Simulation summary

formula, space group, system, theory, result
AgSc2AsSe2, I-4m2, on the lattice of AgIn2AsSe2, DFT (r2SCAN), elastic constant C33 58.60 GPa; elastic constant C44 10.51 GPa; Poisson's ratio (Hill average) 0.416; longitudinal speed of sound in a polycrystal 3.851 km/s; transverse speed of sound in a polycrystal 1.460 km/s; elastic Debye temperature 162.0 K
mercury zinc sulfide Hg3Zn2S5, No. 119, -, DFT (PBEsol), elastic constant C33 86.63 GPa; elastic constant C44 30.46 GPa; median energy of the optical transitions 4.081 eV; Poisson's ratio (Hill average) 0.356; longitudinal speed of sound in a polycrystal 3.839 km/s; transverse speed of sound in a polycrystal 1.814 km/s
RhIn2 intermetallic, No. 140, -, DFT (r2SCAN), elastic constant C33 98.67 GPa; elastic constant C44 45.54 GPa; longitudinal speed of sound in a polycrystal 3.325 km/s; transverse speed of sound in a polycrystal 2.200 km/s; elastic Debye temperature 263.0 K
strontium niobium oxide Sr2NbO4, No. 139, -, DFT (PBEsol), elastic constant C33 240.0 GPa; elastic constant C44 55.36 GPa; Poisson's ratio (Hill average) 0.301; longitudinal speed of sound in a polycrystal 6.396 km/s; transverse speed of sound in a polycrystal 3.411 km/s; elastic Debye temperature 466.9 K
TiV5Cr2 intermetallic, No. 139, -, DFT (PBEsol), elastic constant C33 298.0 GPa; elastic constant C44 21.93 GPa; Poisson's ratio (Hill average) 0.412; longitudinal speed of sound in a polycrystal 6.146 km/s; transverse speed of sound in a polycrystal 2.377 km/s; elastic Debye temperature 343.3 K
Ti2Rh2Co2ZnAl, No. 115, -, DFT (PBEsol), elastic constant C33 245.3 GPa; elastic constant C44 109.5 GPa; Poisson's ratio (Hill average) 0.359; longitudinal speed of sound in a polycrystal 5.956 km/s; transverse speed of sound in a polycrystal 2.797 km/s; elastic Debye temperature 400.4 K
Nb3TaCo4, P4/mmm, -, DFT (r2SCAN), elastic constant C33 305.9 GPa; elastic constant C44 98.69 GPa; largest spin moment on one atom 1.694 μB; Poisson's ratio (Hill average) 0.308; longitudinal speed of sound in a polycrystal 5.713 km/s; transverse speed of sound in a polycrystal 3.011 km/s
Ti2PtNiCu2Al2, No. 115, -, DFT (r2SCAN), elastic constant C33 206.9 GPa; elastic constant C44 106.3 GPa; Poisson's ratio (Hill average) 0.346; longitudinal speed of sound in a polycrystal 5.564 km/s; transverse speed of sound in a polycrystal 2.702 km/s; elastic Debye temperature 378.7 K